adsorbed CH$_{3}$ on Rh(111) | RPBE//rev-vdW-DF2 (remark: the same calculation in rev-vdW-DF2 missed its lab check) | adsorption energy ΔE$_{ads}$ (exothermic negative) -1.41 eV | formation energy relative to CH$_{4}$(g) and H$_{2}$(g) 0.96 eV